Crystal, Case, Functional, net Bader charge of the reacting W atom at the TS [e], net Bader charge of the reacting O atom at the TS [e], net Bader charge of the reacting Mo atom at the TS [e], net Bader charge of the reacting N atom at the TS [e]
W(110) (clean surface), "reaction [C4H7O]* + Mo(NtBu)2(NMe2)2 → NMe2* + [C4H7O]Mo(NtBu)2(NMe2)* (Mo(NtBu)2(NMe2)2 = bis(tert-butylimido)bis(dimethylamido)molybdenum) at a full inhibitor layer of butanal (bound by butanal → C4H7O* + ½ H2; 4.0 per nm²), surface cell area 1.48 nm²", r²SCAN+rVV10, 0.53, -1.22, 2.29, -1.17